DFT results

formula & system & theory & remark & result \\
\hline
bare TiN(100) & MoO2Cl2 adsorbed on a full inhibitor layer of 1-octanethiol (bound by OctSH → C8H17S* + ½ H2; 5.6 per nm²), 1.78 nm² cell, gas at 10 Pa & transition-state theory on r2SCAN+rVV10 & not checked against measurements; its electronic state is in doubt; with estimated vibrations & log₁₀ of the equilibrium fractional surface coverage of the undissociated molecule at 400 °C, reactions excluded -10.8 \\
amorphous SiO2 with 4.1 OH per nm² & bis(cyclopentadienyl)nickel adsorbed, 1.45 nm² cell, gas at 10 Pa & transition-state theory on r2SCAN+rVV10 & not checked against measurements; one patch of a glass that a learned potential made; the slab has a lower form & log₁₀ of the equilibrium fractional surface coverage of the undissociated molecule at 250 °C, reactions excluded -5.0 \\
hydroxylated m-HfO$_{2}$(-111) (2.3 terminal OH/nm², 2.3 bridging OH/nm²) & bis(ethylcyclopentadienyl)ruthenium adsorbed on a full inhibitor layer of aniline (bound by aniline + OH* → C6H6N* + H2O; 4.6 per nm²), less one molecule per cell,, 1.31 nm² cell, gas at 10 Pa & transition-state theory on r2SCAN+rVV10 & not checked against measurements; with estimated vibrations & log₁₀ of the equilibrium fractional surface coverage of the undissociated molecule at 250 °C, reactions excluded -7.3 \\
bare W(110) surface & tetrakis(tert-butoxo)hafnium adsorbed on a full inhibitor layer of butanethiol (bound by BuSH → C4H9S* + ½ H2; 6.1 per nm²), 1.48 nm² cell, gas at 10 Pa & transition-state theory on rev-vdW-DF2//r2SCAN+rVV10 & not checked against measurements; with estimated vibrations & log₁₀ of the equilibrium fractional surface coverage of the undissociated molecule at 250 °C, reactions excluded -12.6 \\
bare Ru(0001) surface & HfCl4 adsorbed on a full inhibitor layer of butyltrihydroxysilane (bound by Si(nBu)(OH)3 → SiC4H11O3* + ½ H2; 5.1 per nm²), 1.57 nm² cell, gas at 10 Pa & transition-state theory on rev-vdW-DF2//r2SCAN+rVV10 & not checked against measurements; with estimated vibrations & log₁₀ of the equilibrium fractional surface coverage of the undissociated molecule at 250 °C, reactions excluded -10.4 \\